Calculated properties

| Formula | Symmetry | Case | Functional | Calculated lowest direct gap minus fundamental gap (SOC included) [eV] |
|---|---|---|---|---|
| Cs2 O4 U1 | I4/mmm, No. 139 | gap: HSE06, wavelength: 589, thickness: 500 | HSE06 (with PBE's spin-orbit coupling added) | 0.27 |